Compound; System; Theory; Remark; Result
one Si atom on free-standing graphene with a four-atom hole (one C and its three neighbours); at the transition state for passing through; RPBE-D3(0) on r²SCAN+rVV10 geometries; "bonds of the sheet break open; the spin state depends on the k-mesh"; net magnetic moment 1 μ_B
Ga dangling bond (backed by two As and one O) with Ge in place of the Ga near the interface of Al2O3 on cation-terminated In0.5Ga0.5As(001); 0.3 Å inside In0.5Ga0.5As from interface 2, where its bottom cation-terminated (001) surface meets Al2O3; HSE; one site in one model; "M_tot (spin) for charge state 0 0.00 μ_B; shortest bond distance from the Ge atom, to a neighbouring O, charge state 0 1.833 angstrom; IAO partial charge on Ge (charge state 0) 0.59 e"
gallium interstitial close to the amorphous HfO2/amorphous In3GaZn2O8 interface; 3.5 Å into the amorphous HfO2 from interface 1, bonded to 5 O at charge +3, bonded to 1 Hf + 3 O at charge +1; HSE; one site in one model; "M_tot (spin) for charge state +3 0.00 μ_B; shortest bond distance from the Ga atom, to a neighbouring O, charge state +3 1.886 angstrom; IAO partial charge on Ga (charge state +3) 0.99 e"
H interstitial defect near the Al2SiO5–GaN(0001) interface; Al2SiO5/GaN(000-1) (N face) interface 2, 0.3 Å into the GaN, 1 N bonded at q = +1, 1 Si bonded at q = -1; HSE; "one site in one model; the H stays a proton, with its electrons on the stack's own atoms"; "M_tot (spin) for charge state 0 1 μ_B; shortest bond distance from the H atom, to a neighbouring N, charge state 0 1.052 angstrom; IAO partial charge on H (charge state 0) 0.21 e; highest Hirshfeld atomic spin density, on Si, q = 0 0.42 μ_B"
added N atom at a regular Ge-Ge bond near the GeO2/Ge(001) interface; located in Ge, interface 1 at a distance of 1.1 Å; HSE; one site in one model; "M_tot (spin) for charge state 0 1 μ_B; shortest bond distance from the N atom, to a neighbouring Ge, charge state 0 1.860 angstrom; IAO partial charge on N (charge state 0) -0.91 e; highest Hirshfeld atomic spin density, on Ge, q = 0 0.41 μ_B"
an O vacancy with added 2 F near the interface of amorphous Al2O3 on amorphous SiO2; 1.7 Å into the amorphous SiO2 from interface 1; HSE; one site in one model; M_tot (spin) for charge state 0 0.00 μ_B
Si-rich a-SiN:H (13% H) containing one added Ni atom; charge state q = 0, lowest-energy site per supercell, averaged over supercells; r²SCAN; the glass is a bond-switching model; total spin magnetic moment 0.0 μ_B
a Si vacancy near the interface of SiO2 on 4H-SiC(11-20); 3.8 Å into the 4H-SiC from interface 1, at a site bonded to 4 C; HSE; "one site in one model; the defect moves or rebonds away from this site"; "M_tot (spin) for charge state 0 2 μ_B; smallest C-C interatomic distance across the vacant site (charge state 0) 1.55 angstrom; highest Hirshfeld atomic spin density, on C, q = 0 0.47 μ_B"
one Se atom on free-standing monolayer h-BN with a four-atom hole (one N and its three neighbours); at the transition state for passing through; rev-vdW-DF2 on r²SCAN+rVV10 geometries; "bonds of the sheet break open; the top is no saddle, but the path's highest minimum"; "net magnetic moment 2 μ_B; largest opposing on-site moment, absolute value inside the PAW augmentation sphere 0.19 μ_B; maximum local moment magnitude, PAW-sphere integrated 0.47 μ_B"
interstitial H near the Si(001)/Al2O3 interface; 3.7 Å into Si, measured from interface 1, the upper (001) Si face in contact with Al2O3, 2 Si bonds (q = +1), 1 Si bonds (q = -1); HSE; one site in one model; "M_tot (spin) for charge state -1 0.00 μ_B; shortest bond distance from the H atom, to a neighbouring Si, charge state -1 1.697 angstrom; IAO partial charge on H (charge state -1) -0.23 e"
a Si vacancy near the interface of pseudomorphic Si0.5Ge0.5 on Si(001); 7.5 Å into the Si from interface 1, at a site bonded to 4 Si; HSE; one site in one model; "M_tot (spin) for charge state -1 1 μ_B; smallest Si-Si interatomic distance across the vacant site (charge state -1) 2.75 angstrom; highest Hirshfeld atomic spin density, on Si, q = -1 0.25 μ_B"
single C atom on a pristine freestanding 1H-WSe2 monolayer; at its landing site; RPBE-D3(0) on r²SCAN+rVV10 geometries; -; net magnetic moment 2 μ_B
O interstitial (O_i) near the interface, o-Hf0.5Zr0.5O2(100) on a-SiO2; 1.0 Å deep in the amorphous SiO2 measured from interface #2, number of bonds: 1 to O for charge +2 e, 1 to Hf and 1 to Si for charge -2 e; HSE; "one site in one model; the defect moves or rebonds away from this site; its depth differs with its charge"; "M_tot (spin) for charge state -1 1 μ_B; shortest bond distance from the O atom, to a neighbouring Si, charge state -1 1.569 angstrom; IAO partial charge on O (charge state -1) -0.87 e; highest Hirshfeld atomic spin density, on O, q = -1 0.50 μ_B"
V_O + N near the interface of a-Al2O3 on a-InGaZnO4; 6.6 Å deep in a-InGaZnO4, measured from interface 2; HSE; "one site in one model; the defect moves or rebonds away from this site"; "M_tot (spin) for charge state +3 2 μ_B; shortest bond distance from the N atom, to a neighbouring O, charge state +3 1.218 angstrom; IAO partial charge on N (charge state +3) -0.29 e; highest Hirshfeld atomic spin density, on N, q = +3 0.85 μ_B"
an Al vacancy near the interface of Al2O3 on Al0.25Ga0.75N(0001); 6.0 Å into the Al0.25Ga0.75N from interface 1, the Ga face, (0001), of Al0.25Ga0.75N against Al2O3, at a site bonded to 4 N; HSE; "one site in one model; the defect moves or rebonds away from this site"; "M_tot (spin) for charge state +4 1 μ_B; smallest N-N interatomic distance across the vacant site (charge state +4) 1.27 angstrom; highest Hirshfeld atomic spin density, on N, q = +4 0.75 μ_B"
C_O + H near the a-Al2O3/bixbyite-In2O3(001) interface; 0.4 Å deep in a-Al2O3, measured from interface 1; HSE; one site in one model; M_tot (spin) for charge state +1 0.00 μ_B